## cubic Y2O3 in No. 206, Al substituting for Y, charge +1, C1 but nearly C2 symmetry
HSE06 at r2SCAN's lattice results
mean separation of the defect's aluminum atom from 4 neighbouring oxygen atoms: 1.857 Å

## hexagonal La2O3, F–Al defect pair (F_O–Al_La), charge +1, at a 6-fold site of O, Cs symmetry
PBEsol at r2SCAN's lattice results
average Al–O bond length (4 bonds of the defect Al, 70-site supercell, single k-point): 1.812 Å
minimum F-La bond distance at the defect in the 70-site cell with one k-point: 2.577 Å